Computed values

free pair of neutral sulfur and calcium atoms, state: lowest found, energy reference: free atoms by scalar-relativistic PBE0 (remark: not checked against measurements) -> V(r = 1 Å) 80.62 eV, V(r = 1.1 Å) 51.60 eV, V(r = 1.2 Å) 33.72 eV, V(r = 1.3 Å) 22.78 eV, V(r = 1.4 Å) 15.10 eV, V(r = 1.5 Å) 9.701 eV
a-In–Ga–Zn–O with cation ratio In:Ga:Zn = 1:2:1, O atom (bonded to 1 In and 2 Ga; 3.72 Å from the defect) at an O vacancy holding one H (charge +1; as H on metal; the missing O was bonded to 1 In and 2 Ga; nearest metals Ga at 1.9 Å, In at 2.0 Å, Ga at 2.9 Å, In at 3.1 Å and Zn at 3.3 Å) by r2SCAN (remark: not checked against measurements; a learned potential made the glass; includes a lasting rearrangement of the glass; without the cell's charged background, about 0.2 eV higher per unit of positive charge; with the core hole its sign may differ) -> initial-state O 1s core-level shift (CLS) from the mean O binding energy in the defect-free film 0.28 eV, initial-state O 1s core-level binding energy shift relative to the same atom in the defect-free structure -0.28 eV
electron-impact ion-pair formation from gas-phase InF3(CO) producing InF3⁻ and CO⁺ by r²SCAN-D4//ωB97X-D3(BJ) (remark: not checked against measurements) -> thermochemical threshold at 0 K 11.78 eV
Al3Ru2 (space group I4/mmm, No. 139), off-center C on Al's site, Al site with multiplicity 2 and Wyckoff letter a by RPBE (remark: not checked against measurements) -> relative formation energy of C (most stable site = 0) under extreme Ru-rich conditions, at which a native defect forms at no energy cost 1.70 eV, relative formation energy of C (most stable site = 0) under extreme Al-rich conditions, at which a native defect forms at no energy cost 2.42 eV, ΔEf relative to the most stable C site (midpoint chemical potentials) 1.73 eV
gas-phase dissociative electron attachment e⁻ + Ru(CO)3(PMe3) → Ru(CO)3⁻ + PMe3 by B2GP-PLYP-D3(BJ)//ωB97X-D3(BJ) (remark: not checked against measurements) -> thermochemical threshold at 0 K 0.44 eV
(Zn, Si)-codoped w-AlN with Zn on 16.7% and Si on 16.7% of cation sites, zero stress, single Al32Zn8Si8N48 SQS, monodomain state by r2SCAN (remark: not checked against measurements) -> e33 1.14 C/m², e31 -0.50 C/m², e15 -0.29 C/m², e31,eff of a substrate-clamped thin film -0.80 C/m²
HfO4Zr (space group Pc, No. 7), hafnium–oxygen divacancy (VHf–VO), polar orthorhombic phase, Hf and Zr in alternate (001) planes, charge -1, spin 1/2, on the O site with 2 Hf and 1 Zr at a mean 2.11 Å, about C1 symmetry, nucleus: O with 1 Hf at 2.09 Å and 2 Zr at 2.10 to 2.12 Å, 2.72 Å from the atom with the most spin by HSE06 (remark: this charge is never the stable one) -> isotropic part of the ¹⁷O hyperfine tensor -4.98 MHz, ¹⁷O axial hyperfine parameter b with A∥ = a + 2b -3.37 MHz, ¹⁷O quadrupole coupling constant 1.31 MHz, EFG asymmetry (Vxx − Vyy)/Vzz 0.63, local spin population from Voronoi analysis 0.018 electrons, s-orbital spin population in the atom's PAW sphere 0.001 electrons
GaInO4Zn (space group P2/m, No. 10), Cr dopant on a Ga site (CrGa), Ga and Zn ordered in rows, charge 0, spin 3/2, about Cs symmetry, nucleus: O with 1 Ga at 1.86 Å, 1 Cr at 1.94 Å and 1 Zn at 2.01 Å, 1.94 Å from the atom with the most spin, mean of 2 alike by r²SCAN on HSE06 geometries -> ¹⁷O quadrupole coupling constant 4.53 MHz, local spin population from Voronoi analysis 0.043 electrons
amorphous SiO2 slab with an areal density of 4.1 OH per nm², etch step (*O)2SiF2 + HF(g) + HF(g) → (*O)SiF3 + *OH + HF(g) (HF breaking the Si-O back bond, with a second HF as the proton's relay; once the site has reacted with 1 HF), one Si at the site coordinated before the step to F at 1.57 and 1.58 Å and O at 1.59 and 1.61 Å, 1.45 nm² simulation cell by r²SCAN+rVV10 (remark: one patch of a glass that a learned potential made; one site of one small amorphous model; the surface is metastable, as it has a lower form) -> r(Si-F) at the TS, bond formed 1.88 Å, r(F-H) at the TS, bond formed 1.16 Å, r(O-H) at the TS, bond formed 1.25 Å, F–H distance at the saddle point, shorter of two bonds broken by the reaction 1.11 Å, F-H interatomic distance at the saddle point, longer of two bonds the reaction breaks 1.13 Å, silicon-oxygen distance in the transition-state geometry, for the bond that breaks 1.72 Å
BH3(ads) on a-Al2O3, OH site density 7.2 /nm², not dissociated, surface concentration 0.90E14 cm-2 by rev-vdW-DF2//r²SCAN+rVV10 (remark: not checked against measurements; one small patch, and a learned potential made the glass; the surface is metastable, as it has a lower form; a bond of the surface opens) -> binding energy relative to ½ B2H6 (negative = more stable than ½ B2H6) -0.54 eV
a-In–Ga–Zn–O with cation ratio In:Ga:Zn = 1:3:2, O atom (neighbours Ga at 1.85 Å (which has 4 O), Zn at 2.07 Å (5 O), In at 2.09 Å (5 O); 2.71 Å from the defect) at an O vacancy (charge +1; the missing O was bonded to 2 In, 1 Ga and 1 Zn; nearest metals In at 2.1 Å, Zn at 2.2 Å, In at 2.4 Å, Ga at 3.0 Å and Zn at 3.1 Å) by HSE06 on r²SCAN geometries (remark: a learned potential made the glass; this form is never the stable one in HSE06) -> s-orbital spin population in the atom's PAW sphere 0.010 electrons, spin-up minus spin-down p occupancy of the atom's PAW sphere 0.043 electrons
diamond cubic Si, Sb–vacancy pair (SbSi–VSi), -2 charge state, S = 1/2, near-D3d symmetry by DD-PBE0 on HSE06 geometries (remark: probably depends on the cell's size; sensitive to the k-mesh) -> total spin-up minus spin-down population of the Sb atoms 0.07 electrons, total spin-up minus spin-down population of the Si atoms 0.93 electrons
single Ge atom inserted into an amorphous SiN:H network with 20 at.% H, net charge 0, mean of per-cell minimum-energy sites by PBEsol on r²SCAN geometries (remark: not checked against measurements; the glass is a bond-switching model; the guest binds to a flaw of the glass in some cells) -> heat of solution relative to bulk Ge 1.29 eV, insertion energy relative to an isolated Ge atom -2.86 eV
one silver atom replacing a host atom in the outermost atomic plane of the stepped (10-15) face of ruthenium by RPBE on rescaled rev-vdW-DF2 geometries (remark: the same calculation in rev-vdW-DF2 missed its lab check on pure metals) -> ΔE_sub (Ag from Ag(s), Ru to Ru(s)) -0.29 eV, E_seg (vs. equivalent site 3.9 Å deep, negative when this site is preferred) -2.04 eV
O-doped layered hexagonal Al0.83Sc0.17N, held flat, with O on 12.5% of anion sites and 4.17% of cation sites vacant for compensation, no applied stress, one SQS realization with cell contents Al38Sc8N42O6 by r2SCAN (remark: not checked against measurements) -> lattice parameter a 3.364 Å, c lattice parameter 4.202 Å
gaseous TaF(OH), name: fluoro(hydroxo)tantalum by ωB97M-V//ωB97X-D3(BJ) (remark: a ground state's spin is unsure) -> Ta 6s AO contribution to the excess-electron MO (optimized anion) 72 %, Ta 5d AO contribution to the excess-electron MO (optimized anion) 21 %, weight of the relaxed anion's excess-electron orbital outside the span of the occupied free-atom shells 7 %, excess-electron orbital RMS radius (optimised anion) 2.4 Å